{"formula": "Mg2LaTaO6", "sg": "C2/m", "xc": "HSE06@PBE", "theoretical smallest valence-to-conduction band gap at the same k-point [eV]": 4.922}
{"formula": "AlGa3As4", "sg": "Pmm2, #25", "xc": "PBE", "theoretical smallest valence-to-conduction band gap at the same k-point [eV]": 0.517, "lab value": "Ga0.75Al0.25As (alloy, F-43m): band gap 1.81 eV (film, 300 K, direct, reflectivity)"}